Simulation summary

| Compound | Space group | Theory | Result | lab value |
|---|---|---|---|---|
| full-Heusler Ru2VSi | - | LDA | a 5.830 Å | - |
| thorium disilicide | P6/mmm | HSE06 | ΔHf -0.7 eV atom⁻¹ | formation enthalpy = -174.1 kJ/mol, or -0.6015 eV/atom (hexagonal, 298 K) |